Crystal  System  Theory  Remark  Core-level Ta 4f7/2 binding-energy shift (relative to the substrate's own line) [eV]
clean cubic TaN(100) in a distorted geometry  surface Ta atom (bonded to 5 N, and to S of the adsorbate; 0.6 Å below the adsorbate-free surface's top heavy atom) beside reacted SF6 (split into F2S (on Ta) and 4 × F (on Ta)), surface concentration Γ = 0.65 nm⁻²  PBEsol ΔSCF on r2SCAN+rVV10 geometries  its lab check passed, but had no case like this; the thin slab distorts; the surface is metastable, as it has a lower form; the slab is probably too thin, so it may be 0.4 eV off; other products may be lower  -0.37